Simulation summary

We ran a mean-field microkinetic model on RPBE//rev-vdW-DF2 (worse than guessing on published processes) on thermal Cu ALD on Cu(111) using Cu(P(CH<sub>3</sub>)<sub>3</sub>)(acac) followed by Al(CH<sub>3</sub>)<sub>3</sub> (doses: 10 Pa for 2 s then 100 Pa for 10 s, with 5 s purges, acac: acetylacetonate) (remark: this model missed its lab check; the model has no sink for the precursor's carbon, so any that stays limits growth; no growth of Cu, with solid Cu9Al4 favoured; that may be false, as this functional puts deposition too far uphill; the co-reactant alone keeps depositing its own metal) and found that its net Cu GPC at 400 °C is 0.00 atoms/nm².